Computed values

| compound | space group | case | method | remark | ²⁹Si isotropic hyperfine coupling constant [MHz] | silicon-29 dipolar hyperfine coupling constant (A∥ − A_iso)/2 [MHz] |
|---|---|---|---|---|---|---|
| diamond cubic Si | Fd-3m | interstitial Pt, charge +1, spin 1/2, about C2h symmetry, nucleus: Si with 4 Si at 2.34 to 2.36 Å, 2.34 Å from the atom with the most spin, mean of 2 alike | r²SCAN on HSE06 geometries | probably depends on the cell's size; the isotropic part lacks core polarization | 2.03 | -1.02 |